nickel monoboride [Cmcm] (at 3 GPa) was studied in revPBE, where its near-Fermi-level density of states (DOS, window half-width ≈ 0.2 eV) equals 0.283 states/eV per atom and its average Fermi velocity equals 4.765 10⁵ m/s.